First-principles data

- Y2NiAs2 (space group P63/mmc): DFT (r2SCAN) atomic volume 20.6 Å³ per atom
- Na4Si5N8 (space group C2, No. 5): DFT (r2SCAN) position of the strongest infrared absorption line 927 cm^-1, IR intensity of the strongest mode 4070 km/mol per formula unit, total IR intensity per unit volume 92.86 km/mol per Å³, ratio of strongest-line to total infrared intensity (I_max/I_tot) 24 %, maximum phonon frequency ω_max at the Gamma point (no NAC) 1084 cm^-1
- anticotunnite Li2S: DFT (r2SCAN) volumetric mass density 1.77 g cm⁻³, cohesive energy 3.49 eV atom⁻¹ [experiment: Li2S (Fm-3m): density 1.66 g/cm³ (given as specific gravity), cohesive energy 3.59 eV per atom (heats of formation)]
- VMgLiF7 (space group C222_1, No. 20): r²SCAN+U (remark: the magnetic order is undecided) magnetic moment per atom 0.00 μB per atom
- NdLiSeS (space group R3m, No. 160): hybrid DFT (HSE06) (remark: 4f levels left out) theoretical smallest direct gap 3.36 eV, theoretical fundamental gap including spin–orbit effects 2.35 eV
- Pt2Be (space group Cmcm): DFT (PBEsol) volumetric mass density 17.53 g cm⁻³, Fermi-level density of states 0.43 per eV per atom
- CoLaO2 (space group R-3m, No. 166): DFT (PBE) site magnetic moment (max.) 1.68 Bohr magnetons, saturation magnetic polarisation J_s 0.00 T, FM stabilisation energy against the most favourable competing order -5 meV per magnetic atom
- SrCaSi2O6 (space group Fm-3m), no spin: DFT (r2SCAN) enthalpy of formation -3.03 eV atom⁻¹
- cubic spinel MnCo2O4: r²SCAN+U volumetric mass density 5.73 g cm⁻³, energy above the lowest-energy combination of other phases 71 meV per atom
- Co2NiB (space group Pnma): DFT (r2SCAN) site magnetic moment (max.) 1.56 Bohr magnetons, saturation magnetic polarisation J_s 1.03 T, magnitude of the spin polarisation of the Fermi-level density of states 59 %, FM stabilisation energy against the most favourable competing order 15 meV per magnetic atom
- ordered Hf0.5Ti0.5NCl (space group P2/m, No. 10): r²SCAN+rVV10 theoretical bandgap energy 1.38 eV
- ZnAu2Cs2As2 (space group C2/m, No. 12): DFT (r2SCAN) volumetric mass density 5.47 g cm⁻³, energy above the lowest-energy combination of other phases 15 meV per atom, cohesive energy 2.73 eV atom⁻¹
- CrTbO4 (space group P2_1/c, No. 14): r²SCAN+U (remark: 4f levels left out) theoretical bandgap energy 1.09 eV
- TaTc (space group Pm-3m): DFT (r2SCAN) enthalpy of formation -0.58 eV atom⁻¹
- Fe2LiOF5 (space group Cm, No. 8): the learned potential PET-OMATPES, at its own relaxed structure and not DFT's volume V after geometry optimisation with a machine-learned force field 11.86 Å³ per atom, formation energy from a machine learning potential at its own optimized geometries -2.441 eV atom⁻¹, MLIP energy above competing phases (MLIP-relaxed structures) 100 meV per atom
- Ba2FeC6N6 (space group P-3, No. 147), compare: mixture: PBE against the same mixture energy above the competing phase assemblage with the Perdew-Burke-Ernzerhof functional 75 meV per atom
- YCo2As2 (space group I4/mmm): DFT (r2SCAN) atomic volume 15.7 Å³ per atom
- AuHf3N (space group R-3c, No. 167): DFT (PBE) enthalpy of formation -0.91 eV atom⁻¹
- CuMn2Te4 (space group Fd-3m): DFT (r2SCAN) volumetric mass density 6.29 g cm⁻³, energy above the lowest-energy combination of other phases -18 meV per atom, cohesive energy 3.16 eV atom⁻¹, Fermi-level density of states 0.40 per eV per atom
- LaAgO2 (space group R-3m, No. 166): DFT (r2SCAN) atomic volume 19.4 Å³ per atom
- ordered Au3I0.5Br1.5 (space group Cmcm, No. 63): DFT (r2SCAN) magnetic moment per atom 0.00 μB per atom
- Mg2Rb3Br4F7 (space group I4/mmm, No. 139): r²SCAN+rVV10 enthalpy of formation -2.61 eV atom⁻¹
- VO3H2 (space group Imm2, No. 44): r²SCAN+rVV10 enthalpy of formation -1.87 eV atom⁻¹
- ThRaBr6 (space group R-3, No. 148): r²SCAN+rVV10 enthalpy of formation -2.12 eV atom⁻¹
- IrKF5 (space group C2/c, No. 15): DFT (r2SCAN) enthalpy of formation -2.15 eV atom⁻¹
- OsRhS3 (space group R32, No. 155): DFT (r2SCAN) G 83 GPa, Young modulus 213 GPa
- Hg3OCl (space group I213): hybrid DFT (HSE06) theoretical bandgap energy 1.55 eV
- Al2Co9Fe6Y2 (space group R-3m, No. 166): DFT (r2SCAN) enthalpy of formation -0.15 eV atom⁻¹
- AgLi3Te4F20 (space group I-4, No. 82): r²SCAN+D4 enthalpy of formation -2.40 eV atom⁻¹
- CsMnF4 (space group I4/mcm): DFT (PBE) enthalpy of formation -2.60 eV atom⁻¹
- MnVO3 (space group Cc): r²SCAN+U enthalpy of formation -2.28 eV atom⁻¹
- ordered Cs0.5K0.5MnP (space group P4/nmm, No. 129): DFT (r2SCAN) enthalpy of formation -0.68 eV atom⁻¹